Simulation summary

carbon (Fd-3m, no. 227), substitutional Er dopant, net charge -1 e by DFT (PBEsol) (remark: from a small supercell, whose images affect the defect strongly) → erbium–carbon distance for the 4 closest carbon neighbors 1.97 angstrom, k_stretch(Er–C) for the 4 nearest C atoms 33.3 eV/Å²